formula; symmetry; functional; mean interatomic distance between aluminum and its 6 nearest neighbouring atoms [Å]
orthorhombic LaAlRu; Imma; PBE; 2.791